optB88-vdW//rev-vdW-DF2 run on splitting of CH3OH* into CH3* and OH* on the Mo5Si3(110) surface with silicon as the outermost layer (remark: the same calculation in rev-vdW-DF2 missed its lab check; a structure isn't fully relaxed) finished: intrinsic activation energy of the surface step, from the adsorbed reactant = 0.87 eV, transition-state energy relative to the gas-phase reactant = 0.20 eV
HSE06 run on P21/c HfO2 with C substituting on 3.12% of anion sites, charge-balanced by O vacancies at 3.12% site concentration, relaxed lattice, Hf32C2O60 simulation cell finished: ⟨ε^S⟩, static relative permittivity = 16.9, lowest principal static dielectric constant at constant strain = 15.0, intermediate principal static dielectric constant (strain-clamped) = 17.7, largest principal static relative permittivity ε^S = 18.1
HISS run on zinc-blende InP (space group F-43m), interstitial P, net spin 1 μB at charge 0 and 0 μB at charge -1 (remark: this method missed its lab check) finished: (0/-) defect level above the top of the valence band = 1.52 eV, (0/-) defect level below the bottom of the conduction band = 0.21 eV
HSE06 run on 4H-carborundum, H_i-Ga_Si associate, most favourable atomic arrangement for each defect charge (remark: not checked against measurements) finished: lowest eigenvalue of the elastic dipole tensor in charge state 0 (positive for lattice expansion) = 6.6 eV, P_2 (q = 0), elastic dipole tensor eigenvalue with P_1 ≤ P_2 ≤ P_3 (positive for expansion) = 11.4 eV, elastic dipole tensor, max. principal value (q = 0, > 0 for expansion) = 14.3 eV